Computed values

a-SiO₂ with an OH site density of 4.1 sites/nm², Mo(CO)6 adsorbed on a full inhibitor layer of trimethoxy(phenyl)silane (bound by SiPh(OMe)3 + H* → SiC8H11O2* + CH4O; 2.1 per nm²), cell footprint 1.45 nm²; optB88-vdW//r2SCAN+rVV10 (remark: not checked against measurements; one patch of a glass that a learned potential made; the slab has a lower form); energy change on adsorption of the intact molecule (negative if bound): -0.81 eV
bare W(110) surface, HfCl4 adsorbed on a full inhibitor layer of butanoic acid (bound by nPrCOOH → C4H7O* + O* + ½ H2; 4.0 per nm²), cell footprint 1.48 nm²; r2SCAN+rVV10 (remark: not checked against measurements); energy change on adsorption of the intact molecule (negative if bound): -1.37 eV